DFT results

When the (110) surface of L12 ZrAl3 [Pm-3m] (ending in 2 Al over ZrAl) is calculated with r²SCAN, the workfunction is 4.10 eV. When ZrAl3 (phase not stated) is measured, the work function is 3.31 eV (1400 K, approximate).
We ran r²SCAN on the (001) face of Sr2GaSi3 [Pmm2, no. 25] (outermost layer a half layer of Sr, subsurface Si, Si, Sr and Si) and found that its workfunction is 2.45 eV.
When the (10-11) face of Ca4IrO6 [R-3c, no. 167] (outermost layer O, subsurface 2 Ca) is calculated with r²SCAN, the workfunction is 2.67 eV.
When the (100) face of Sm3Ru [Pnma, no. 62] (outermost layer 2 Sm, subsurface Ru) is calculated with r²SCAN, the workfunction is 2.71 eV.